Calculated properties

Calculations on C₁₆H₁₀CdN₄O₂ (P1̄, no. 2) with r2SCAN+D3(BJ) yield a lowest zone-centre optic mode frequency (negative when imaginary) of 19.71 cm^-1, a mean clamped-ion dielectric constant of 3.305 and a static refractive index n(0) averaged over directions of 1.818.
With MEAM (force field), we obtain for Mn₁₃Fe₃ (Amm2, no. 38) a lowest zone-centre optic mode frequency (negative when imaginary) of 81.10 cm^-1.